First-principles data

At the GGA-PBEsol level, the (0 1 0) surface plane of monoclinic SnGe4Se2Te3 in Cm (4.1 Å thick film) shows a CBM depth below vacuum of 4.0 eV.

At the PBE+D3(BJ) level, a two-dimensional structure of rhombohedral MoSeTe in R3m (1-layer-thick film) (remark: doubtful) shows a CBM depth below vacuum of 3.4 eV.

According to r2SCAN0, a two-dimensional structure of orthorhombic Sb2Se3 (antimony triselenide) in Pnma (1-layer-thick film) has a CBM depth below vacuum of 3.9 eV. In the lab, Sb2Se3 (Pnma) shows an electron affinity of 4.15 eV.

According to HSEsol, a two-dimensional structure of PbO (lead(II) oxide) has a CBM depth below vacuum of 1.8 eV.

According to GGA-PBE, the (0001) surface plane of β-silicon nitride (5.9 Å thick film) has a CBM depth below vacuum of 3.9 eV. As measured, Si3N4 (amorphous) has an electron affinity of 2 eV.

At the PBE+D3 level, a two-dimensional structure of rhombohedral GaS (gallium(II) sulfide) in R-3m (layer count 2) shows a CBM depth below vacuum of 4.0 eV.

According to PBE+D3(BJ), the (1 1 0) surface plane of GaAs (gallium arsenide) (8.0 Å thick film) has a CBM depth below vacuum of 4.0 eV. As measured, it has an electron affinity of 4.07 eV (single crystal, (110) face, photoelectric threshold minus gap).

At the PBE+D3(BJ) level, a two-dimensional structure of monoclinic VF4 (vanadium tetrafluoride) in P21/c (layer count 2) shows a CBM depth below vacuum of 7.0 eV.